Calculated properties

Calculations on a Ca_Ge center in Ge₄Se₃S in P1̄, No. 2 (chemically ordered alloy, 2i lattice site, coordination shell of 1 S and 2 Se with mean radius 2.53 Å) with HSE06 yield a shortest Ca–S separation, defect charge 0 of 2.83 Å and a distance of the Ca atom from the lattice site, charge 0 of 0.48 Å.
With transition-state theory on r²SCAN+rVV10, we obtain for the reaction Si-O + HF → Si-F + H-O of one molecule with one Si-O bond in Na₂Si₂O₅ glass (attack on Si bonded to 4 O, cleaving one typical 1.67 Å bond to O that bridges 2 Si at 128°) (remark: not checked against measurements; a learned potential made the glass; other bonds change too; the search is unsure in glasses with a metal; the highest of 2 saddles; includes the molecule's move from another atom, where it may react more easily; rough, as the saddle's unstable mode wasn't resolved; no tunnelling or back reaction) a log10 of the first-order rate constant in s⁻¹ at 400 °C for a molecule adjacent to the bond of 0.2 and a log10 of the first-order rate constant in s⁻¹ at 900 °C for a molecule adjacent to the bond of 5.6.
With r2SCAN, we obtain for cobalt diffusion in the Cu lattice (remark: this method missed its lab check) an energy of substitutional Co above the most favourable Co configuration there of 0.00 eV and a ΔE(Co_Cu–V_Cu) vs. the lowest-energy Co configuration there of 1.15 eV.
Calculations on the reaction Al(CH₃)₂Cl* → Al(CH₃)₂* + Cl* on Al/Ir-terminated IrAl(110) precovered with 7.8 Cl per nm² (slab cell with a surface area of 1.02 nm²) with RPBE//rev-vdW-DF2 (remark: the layer rearranges into a higher form than its reference, and a lower one may exist; no saddle was found on the path; the clean surface's value is doubtful) yield a coverage-induced shift of the proposed path's energy maximum (vs. clean surface, gas-phase reference) of 4.38 eV.
Calculations on CH₂CH_ads → C₂H₂_ads + H_ads on aluminum-terminated NiAl(100) with rev-vdW-DF2 (remark: this method missed its lab check) yield an energy barrier for the surface reaction from the adsorbed initial state of 0.55 eV.
Calculations on a nearest-neighbor Mg_Zn–W_In pair in IGZO in P2/m, No. 10 (Ga and Zn ordered in rows, charge +2, spin 1/2, on the In site with 6 O at a mean 2.19 Å, about C1 symmetry, nucleus: In with 6 O at 2.13 to 2.31 Å, 3.33 Å from the atom with the most spin) with PBEsol on HSE06 geometries (remark: sensitive to the k-mesh) yield a quadrupolar coupling constant C_Q of ¹¹⁵In of 146 MHz and a site spin magnetisation (Voronoi-cell integration) of 0.006 electrons.
Calculations on a nearest-neighbor La_Hf–N_O pair in HZO in Pc, No. 7 (polar orthorhombic phase, Hf and Zr in alternate (001) planes, charge +1, spin 1/2, on the O site with 2 Hf and 2 Zr at a mean 2.19 Å, about C1 symmetry, nucleus: O with 2 Zr at 2.15 to 2.36 Å and 2 Hf at 2.18 to 2.33 Å, 2.57 Å from the atom with the most spin) with HSE06 (remark: this charge is never the stable one) yield an isotropic hyperfine interaction with the oxygen-17 nucleus of -12.9 MHz, an A_dip(¹⁷O) (A∥ = A_iso + 2A_dip) of -6.45 MHz, a ¹⁷O quadrupolar coupling constant C_Q of -0.81 MHz, an asymmetry parameter of the electric-field-gradient (EFG) tensor of 0.58, a site spin magnetisation (Voronoi-cell integration) of 0.036 electrons and a net s-electron spin within the atom's projector augmented-wave sphere of 0.002 electrons.
Calculations on a Zn atom (bonded to 4 O; 2.73 Å from the defect) at an O vacancy (charge +2; the missing O was bonded to 1 Ga and 2 Zn; nearest metals Ga at 2.4 Å, Zn at 2.7 Å, Zn at 2.7 Å, Zn at 2.7 Å and Zn at 2.8 Å) in amorphous Ga-Zn-O with Ga:Zn = 1:5 with r2SCAN (remark: not checked against measurements; a learned potential made the glass; without the cell's charged background, about 0.2 eV higher per unit of positive charge; with the core hole its sign may differ) yield an initial-state contribution to the Zn 1s binding energy shift from the average over Zn atoms in the defect-free film of -0.12 eV and a ΔE_B(Zn 1s, initial state) with respect to the same site in the defect-free cell of 0.19 eV.
With PBE0-D3(BJ)//ωB97X-D3(BJ), we obtain for the gas-phase insertion pathway from Ti(CH₃)Cl₃ + SiCl₂ to Ti(SiCl₂CH₃)Cl₃ (remark: the same calculation in ωB97M-V missed its lab check on transition metals' reaction enthalpies) an enthalpy change from reactants to products at 298 K of -167.1 kJ mol⁻¹.
Calculations on an O atom (bonded to 3 Hf at 2.05 to 2.14 Å; 5.1 Å from the defect's centre; 5.8 Å into the amorphous HfO2 from the other interface) at an O vacancy (charge 0; 5.1 Å into the amorphous HfO2 from the interface) in a stack of amorphous HfO₂ on an amorphous Al₂O₃ substrate with HSE06 ΔSCF (remark: atoms' shifts narrowly missed their lab check; one small model of the interface) yield a change in the same atom's O 1s binding energy on introducing the defect of -0.04 eV.
Calculations on gaseous ReO3(OMe) (name: methoxotrioxorhenium) with G0W0@ωB97X-D3(BJ)//ωB97X-D3(BJ) (remark: not checked against measurements) yield a binding energy of occupied level 1, counted from the highest, with levels of like energy grouped of 11.9 eV, a binding energy of occupied level 2, counted from the highest, with levels of like energy grouped of 12.2 eV, a binding energy of occupied level 3, counted from the highest, with levels of like energy grouped of 12.5 eV, a binding energy of occupied level 4, counted from the highest, with levels of like energy grouped of 13.2 eV, a binding energy of occupied level 5, counted from the highest, with levels of like energy grouped of 14.5 eV and a binding energy of occupied level 6, counted from the highest, with levels of like energy grouped of 15.1 eV.
Calculations on the reaction Ni(CH2CHCH2)(Cp)* → Ni(CH2CCH2)(Cp)* + H* on Ni-terminated δ-Ni2Si(100) (axes b < a < c) precovered with 1.9 CH2CHCH2 per nm² (slab cell with a surface area of 1.05 nm²) with harmonic transition-state theory on r²SCAN+rVV10//rev-vdW-DF2 (remark: the same calculation in rev-vdW-DF2 missed its lab check on clean surfaces' barriers; the layer rearranges into a higher form than its reference, and a lower one may exist; an adsorbate's ring lies on the surface, and has nearly left its metal; close to its periodic image, so may depend on the cell's size; DFT didn't follow the whole path; may be too fast, as any rise to the separated fragments isn't counted) yield a log10 of the forward rate constant in s⁻¹ at 200 °C of 1.6, a log10 of the forward rate constant in s⁻¹ at 300 °C of 3.6 and a log10 of the forward rate constant in s⁻¹ at 400 °C of 5.1.
With r²SCAN on HSE06 geometries, we obtain for a nearest-neighbor Si_Hf–Si_Hf pair in hafnon (hafnium silicate) (q = +2, S = 1, approximate C1 symmetry) a sum of Hf atomic spin populations of -0.02 electrons, a sum of O atomic spin populations of 2.04 electrons and a sum of Si atomic spin populations of -0.02 electrons.
With r²SCAN+rVV10 with HSE06 band edges + a hydrogenic model with r²SCAN's band mass, we obtain for a Na_Pb center in galena (lead sulfide) in Fm3̄m, No. 225 (remark: spin-orbit coupling matters here, and is left out; this method missed its lab check) a trap level E_t − E_v (0/−1) of 0.00 eV and a trap depth E_c − E_t (0/−1) of 0.80 eV.
With HSE06 ΔSCF on r²SCAN+rVV10 geometries, we obtain for an O atom (bonded to H and C, and to Al of the surface; donating an H bond to O) of intact adsorbed EtOH on hydroxylated (0001) surface of α-Al₂O₃ with OH coverages of 5.1 nm⁻² (terminal) and 5.1 nm⁻² (bridging) (adsorbed at an areal density of 0.73/nm²) (remark: not checked against measurements; a bond of the surface opens) an O 1s core-electron binding-energy shift with respect to O bonded to H and C in gaseous C2H5OH of 1.22 eV.
Calculations on NH2 adsorbed on Ir(211) precovered with 12.8 F per nm² (1.09 nm² cell) with RPBE//rev-vdW-DF2 (remark: the same calculation in rev-vdW-DF2 missed its lab check on clean surfaces; the layer rearranges into a higher form than its reference, and a lower one may exist) yield a formation energy relative to NH₃(g) and H₂(g) of -0.03 eV and a shift in adsorption energy vs. the clean surface (positive if weaker) of 0.80 eV.